First-principles data

crystal & space group & case & functional & result \\
\hline
barium lanthanum silver oxide Ba2LaAg3O7 & No. 47 & - & vdW-DF2 & mean density of states in a window of roughly ±0.4 eV centred on EF 0.290 states/eV per atom \\
hafnium tungsten carbide Hf3W3C5 & No. 8 & - & vdW-DF2 & mean density of states in a window of roughly ±0.4 eV centred on EF 0.364 states/eV per atom \\
intermetallic Co5Rh & No. 25 & - & optB88-vdW & mean density of states in a window of roughly ±0.4 eV centred on EF 1.148 states/eV per atom; spin polarization near the Fermi level -37.63 %; max. atomic spin moment ms 1.769 μ_B \\
intermetallic Ni4Cu3Sn7 & No. 156 & - & DFT (LDA) & mean density of states in a window of roughly ±0.4 eV centred on EF 0.743 states/eV per atom; spin polarization near the Fermi level -4.68 %; max. atomic spin moment ms 0.100 μ_B \\
intermetallic Fe9CoPtPd & No. 6 & - & LDA (VWN) & mean density of states in a window of roughly ±0.4 eV centred on EF 0.952 states/eV per atom; spin polarization near the Fermi level -34.88 %; max. atomic spin moment ms 2.704 μ_B \\
ZnNi2O4 spinel & - & (111) plane strained biaxially by -1% & DFT-PBEsol & mean density of states in a window of roughly ±0.4 eV centred on EF 0.535 states/eV per atom; spin polarization near the Fermi level 80.74 %; max. atomic spin moment ms 0.773 μ_B; E_strained − E_unstrained 1.973 meV per atom; mean in-plane stress (negative in compression) -3.055 GPa \\
titanium ruthenium iridium oxide TiRuIr2O8 & No. 35 & +1.6% axial strain in the [010] direction & DFT-PBEsol & mean density of states in a window of roughly ±0.4 eV centred on EF 0.494 states/eV per atom \\
niobium molybdenum selenide NbMo3Se8 & No. 187 & - & DFT-r2SCAN & mean density of states in a window of roughly ±0.4 eV centred on EF 0.207 states/eV per atom \\